First-principles data

Within PET-OMat-S (machine-learned potential), TlYbSe₂ (space group P6₃/mmc) is found to have an elastic stiffness constant C44 of 20.21 GPa, a Poisson's ratio from the Hill-averaged bulk and shear moduli of 0.266, a polycrystalline longitudinal sound velocity of 2.983 km/s, a v_t (polycrystal) of 1.683 km/s and a Debye temperature Θ_D from the average sound velocity of 182.1 K.
Within PET-MAD-S 1.6+D3(BJ) (machine-learned potential), WMoAs2Br2 (space group P3m1) is found to have an elastic stiffness constant C44 of 9.48 GPa and a Poisson's ratio from the Hill-averaged bulk and shear moduli of 0.283.
Nb₂Al (space group I4/mmm) (on the lattice of Nb2In) was studied in PET-OMAD-S (machine-learned potential), where its elastic stiffness constant C44 equals 50.03 GPa, its Poisson's ratio from the Hill-averaged bulk and shear moduli equals 0.317, its polycrystalline longitudinal sound velocity equals 4.887 km/s, its v_t (polycrystal) equals 2.528 km/s and its Debye temperature Θ_D from the average sound velocity equals 316.6 K.
Ni2CoCuIn2 (space group P3m1) was studied in MACE-MPA-0 (machine-learned potential), where its elastic stiffness constant C44 equals 30.47 GPa, its Poisson's ratio from the Hill-averaged bulk and shear moduli equals 0.387, its polycrystalline longitudinal sound velocity equals 4.393 km/s, its v_t (polycrystal) equals 1.889 km/s and its Debye temperature Θ_D from the average sound velocity equals 262.6 K.